Computed values

With HSEsol, we obtain for PdSc24Te11S24 in Pmmm a ΔE_f of -1.9 eV atom⁻¹.
Calculations on the (20-1) facet of Sc4RhSn4 in C2/m with r²SCAN yield a surface energy γ of 0.8 J m⁻².